As2Te5 (space group C2/m), neutral Te vacancy (2-fold site), 35-atom cell, As-rich by rVV10 => formation energy E$_f$ 0.75 eV
Sr$_2$Cu$_6$As$_5$ (space group I4/mmm), Sr$_{i}^{0}$, 26-atom supercell, referenced to the pure elements by r2SCAN => formation energy E$_f$ 1.70 eV
In$_3$GaAlSb$_5$ (space group Imm2), V$_{In}^{0}$ (site 2 of 3), 30-atom supercell, referenced to the pure elements by SevenNet-0+D3(BJ) (machine-learned potential) => formation energy E$_f$ 1.09 eV
CaYPd6 (space group P-6m2), neutral Pd vacancy (site 1 of 2), 24-atom cell, from the pure elements by rVV10 (remark: doubtful: it includes the strain energy of another functional's geometry) => formation energy E$_f$ 1.02 eV
TaNb$_4$VC$_3$ (space group P1), v$_{V}^{0}$, 36-atom supercell, referenced to the pure elements by r²SCAN+D3(BJ)-ATM => formation energy E$_f$ 4.72 eV
SnGe$_2$SiO$_8$ (space group Cmmm), Sn$_{Ge}^{0}$, 24-atom supercell, referenced to the pure elements by LDA (remark: doubtful: it includes the strain energy of another functional's geometry) => formation energy E$_f$ 0.31 eV
MgTi$_2$Pd$_4$Zn (space group R$\bar{3}$m), V$_{Zn}^{0}$, 32-atom supercell, referenced to the pure elements by LDA (remark: doubtful: it includes the strain energy of another functional's geometry) => formation energy E$_f$ 2.61 eV
Lu$_2$GeSiO$_7$ (space group Cm), H$_{i}^{0}$, 33-atom supercell, referenced to the pure elements by MACE-MPA-0 (machine-learned potential) => formation energy E$_f$ 0.35 eV
CdZn$_5$S$_5$Se (space group Cm), V$_{Zn}^{0}$ (site 2 of 5), 36-atom supercell, referenced to the pure elements by r²SCAN+rVV10 (remark: doubtful: it includes the strain energy of another functional's geometry) => formation energy E$_f$ 4.38 eV
NbSeO$_5$ (space group P1), V$_{O}^{0}$ (site 10 of 10), 28-atom supercell, referenced to the pure elements by HSE06 (remark: doubtful: it includes the strain energy of another functional's geometry) => formation energy E$_f$ 0.60 eV
TiCu2Al3 (space group Pm), neutral Cu vacancy (11-fold site), 24-atom cell, from the pure elements by HSE06 (remark: doubtful: it includes the strain energy of another functional's geometry) => formation energy E$_f$ 1.50 eV
Ba$_2$GaAl (space group R3m), Ga$_{Al}^{0}$, 28-atom supercell, referenced to the pure elements by MACE-MPA-0 (machine-learned potential) => formation energy E$_f$ -0.37 eV
CeRuSiH (space group P4/nmm), neutral Si vacancy, 32-atom cell, from the pure elements by r2SCAN (remark: doubtful: it includes the strain energy of another functional's geometry) => formation energy E$_f$ 4.21 eV
ZnNi$_2$Se$_4$ (space group I4$_1$/amd), V$_{Zn}^{0}$, 28-atom supercell, referenced to the pure elements by r2SCAN => formation energy E$_f$ 1.13 eV
TiSn$_3$NbS$_{10}$ (space group P3m1), S$_{Sn}^{0}$ (site 1 of 3), 45-atom supercell, referenced to the pure elements by r2SCAN (remark: doubtful: it includes the strain energy of another functional's geometry) => formation energy E$_f$ 3.06 eV
MgCdSe2 (space group Pmc21), neutral Se vacancy (site 2 of 2), 32-atom cell, from the pure elements by vdW-DF2 (remark: doubtful: it includes the strain energy of another functional's geometry) => formation energy E$_f$ 2.14 eV
W$_2$TiMoTe$_8$ (space group P3m1), V$_{Te}^{0}$ (site 2 of 8), 36-atom supercell, referenced to the pure elements by rev-vdW-DF2 (remark: doubtful: it includes the strain energy of another functional's geometry) => formation energy E$_f$ 2.31 eV
Zn$_7$S$_6$Te (space group R3m), V$_{S}^{0}$ (site 4 of 6), 42-atom supercell, referenced to the pure elements by SevenNet-l3i5 (machine-learned potential) => formation energy E$_f$ 3.91 eV
Mg$_3$Hf$_2$TiN$_6$ (space group C2/m), Mg$_{Hf}^{0}$, 36-atom supercell, referenced to the pure elements by AM05 (remark: doubtful: it includes the strain energy of another functional's geometry) => formation energy E$_f$ 5.05 eV
Mn$_5$B$_2$Ge (space group Fmmm), B$_{Ge}^{0}$, 32-atom supercell, referenced to the pure elements by vdW-DF-cx (remark: doubtful: it includes the strain energy of another functional's geometry) => formation energy E$_f$ -0.86 eV
ZrNb$_2$N$_3$ (space group R32), V$_{Nb}^{0}$ (site 2 of 2), 48-atom supercell, referenced to the pure elements by PBEsol => formation energy E$_f$ 1.42 eV
TiCoAgAl (space group P4mm), V$_{Co}^{0}$, 32-atom supercell, referenced to the pure elements by r2SCAN (remark: doubtful: the cells may be in different spin or electronic states, so their differences needn't come from the stated change) => formation energy E$_f$ 0.49 eV
Pb$_5$Sn$_2$Se$_6$Te (space group P1), V$_{Se}^{0}$ (site 6 of 6), 28-atom supercell, referenced to the pure elements by LDA (remark: doubtful: it includes the strain energy of another functional's geometry) => formation energy E$_f$ 2.36 eV
La$_3$CuO$_6$ (space group Cmc2$_1$), V$_{O}^{0}$ (site 2 of 4), 40-atom supercell, referenced to the pure elements by r2SCAN => formation energy E$_f$ 1.03 eV
La$_6$SnSb (space group P4/mmm), V$_{Sn}^{0}$, 32-atom supercell, referenced to the pure elements by HSE06 (remark: doubtful: it includes the strain energy of another functional's geometry) => formation energy E$_f$ 3.64 eV
Mg$_2$YAg (space group F$\bar{4}$3m), V$_{Ag}^{0}$, 32-atom supercell, referenced to the pure elements by r²SCAN+SOC (remark: doubtful: it includes the strain energy of another functional's geometry) => formation energy E$_f$ 1.78 eV
AuAlS$_2$ (space group P2/c), V$_{Al}^{0}$, 32-atom supercell, referenced to the pure elements by HSE06 (remark: doubtful: it includes the strain energy of another functional's geometry) => formation energy E$_f$ 6.41 eV
Ca$_2$PdH$_4$ (space group I4/mmm), V$_{Pd}^{0}$, 35-atom supercell, referenced to the pure elements by OFR2 (remark: doubtful: it includes the strain energy of another functional's geometry) => formation energy E$_f$ 1.64 eV
SrCaNi$_4$Sn$_2$ (space group P$\bar{6}$m2), V$_{Ca}^{0}$, 32-atom supercell, referenced to the pure elements by PET-OMat-S (machine-learned potential) => formation energy E$_f$ 2.75 eV
V$_5$Co (space group Cmmm), v$_{V}^{0}$ (next to 4 Co and 4 V), Co-rich limit, 36-atom supercell by HSE06 (remark: doubtful: it includes the strain energy of another functional's geometry) => formation energy E$_f$ 2.94 eV
WMo2C3 (space group P-62m), neutral B interstitial, 36-atom cell, from the pure elements by PET-OMAD-S (machine-learned potential) => formation energy E$_f$ 1.10 eV
Ca2RhZn3 (space group R-3m), neutral Zn vacancy, 24-atom cell, from the pure elements by HSE06 (remark: doubtful: it includes the strain energy of another functional's geometry) => formation energy E$_f$ 1.20 eV